Within DFT (PBEsol), SrCa2Ga (space group P4mm) is found to have an average volume per atom of 34.1 A^3/atom.

Within PET-OMat-S (machine-learned potential), HgZn3Se4 (space group R3m, no. 160) is found to have an average volume per atom of 25.3 A^3/atom.

MnSn4 (space group Fmmm) was studied in DFT (r2SCAN), where its average volume per atom equals 25.4 A^3/atom.

Within HSEsol, Ti2FeIr2PtAl2 (space group P-4m2, no. 115) is found to have an average volume per atom of 13.6 A^3/atom.